Computed values

Task: estimate the CHGNet 0.3.0 (machine-learned potential) result for Sc2RuFeO6 [R3, no. 146].
Answer: elastic stiffness constant C44 35.93 GPa, Voigt-Reuss-Hill Poisson ratio ν_VRH 0.375, polycrystalline P-wave velocity 5.838 km/s, aggregate shear-wave velocity V_S 2.609 km/s and θ_D from elastic constants 389.5 K

Q: What does GFN1-xTB (tight binding) give for WTiS2Se2 [P-6m2, no. 187]?
A: The elastic stiffness constant C44 is 5.53 GPa and the Voigt-Reuss-Hill Poisson ratio ν_VRH is 0.333.

Task: estimate the GGA-PBEsol result for simple cubic Bi.
Answer: elastic stiffness constant C44 4.62 GPa and Voigt-Reuss-Hill Poisson ratio ν_VRH 0.351
As measured, Bi (R-3m) has a Poisson's ratio of 0.33 (isotropic).

Task: estimate the PET-MAD-S 1.6+D3(BJ) (machine-learned potential) result for alpha-HgS.
Answer: elastic stiffness constant C44 18.20 GPa and Voigt-Reuss-Hill Poisson ratio ν_VRH 0.282
In experiments on HgS (P3221), the C44 is 21.4 GPa (α (cinnabar), single crystal, constant electric field).